triclinic Ba2La2HfTi3O10N2(1-11) surface (P1, No. 1) | DFT (r2SCAN) | surface formation energy: 1.3 J/m^2